DFT results

chalcopyrite silver aluminum sulfide (No. 122), native S interstitial
functional: r²SCAN with HSE06 band edges
zero phonon line (hole capture at charge -2): 2.33 eV
relaxation energy (hole capture at charge -2): 0.43 eV
emission peak if radiative (hole capture at charge -2): 1.90 eV
emission width at 300 K (hole capture at charge -2): 0.37 eV

Zr2CuNaF11(010) surface (No. 2), CuF2-terminated, with F beneath, from the bulk band edges
functional: r²SCAN
electron affinity: 6.6 eV

NiZrGe(001) surface (No. 62), Ni-terminated, with Ge beneath
functional: r²SCAN
outer atoms move out from slab middle (Ni): -0.29 Å

TiCr2Ag2Se6 (No. 162), neutral Cr monovacancy, Cr-rich
functional: r²SCAN
defect formation energy: 2.8 eV

CuTb3SiSe7 (No. 173), Tb monovacancy
functional: HSE
remark: 4f levels left out
transition level above valence band (-2/-3): 0.87 eV
transition level below conduction band (-2/-3): 1.48 eV

NiSb2O4 (No. 135), Ni vacancy hopping, ion charge: 2, path: the easiest
functional: r²SCAN+U on a learned potential's paths
migration barrier: 1.26 eV

yttrium tetraboride(110) surface (No. 127), Y2B2-terminated, with B beneath and, on the other side, B-terminated, with 2 B beneath
functional: r²SCAN
mean surface energy: 2.62 J/m²
mean tensile surface stress averaged over directions: 0.1 N/m

chromium aluminum carbide MAX phase, Te as a dilute alloying solute
functional: r²SCAN
remark: it replaces Al; with a chemical potential of -0.51 eV for the replaced atom
heat of solution from its element: 1.52 eV